According to DD-r²SCANH with spin-orbit coupling, ordered CuIn0.5Al0.5S2 [I-4] has a difference between the lowest direct and fundamental band gaps (E_dir − Eg) in DD-r2SCANH of 0.00 eV. At the DD-r²SCANH level, cotunnite-type calcium difluoride shows a difference between the lowest direct and fundamental band gaps (E_dir − Eg) in DD-r2SCANH of 0.00 eV. At the DD-r²SCANH with spin-orbit coupling level, zirconium nickel stannide half-Heusler shows a difference between the lowest direct and fundamental band gaps (E_dir − Eg) in DD-r2SCANH of 0.47 eV. At the DD-r²SCANH with spin-orbit coupling level, La2ZnO4 [Pnma] shows a difference between the lowest direct and fundamental band gaps (E_dir − Eg) in DD-r2SCANH of 0.04 eV. At the DD-r²SCANH with spin-orbit coupling level, hafnium germanate [I41/a] shows a difference between the lowest direct and fundamental band gaps (E_dir − Eg) in DD-r2SCANH of 0.18 eV. According to DD-r²SCANH with spin-orbit coupling, MgGeTeO6 [P42nm] has a difference between the lowest direct and fundamental band gaps (E_dir − Eg) in DD-r2SCANH of 0.00 eV. At the DD-r²SCANH with spin-orbit coupling level, Sc2Zr2O7 [C2/m] shows a difference between the lowest direct and fundamental band gaps (E_dir − Eg) in DD-r2SCANH of 0.02 eV. At the DD-r²SCANH with spin-orbit coupling level, BaBe2N2 [I4/mcm] shows a difference between the lowest direct and fundamental band gaps (E_dir − Eg) in DD-r2SCANH of 0.05 eV.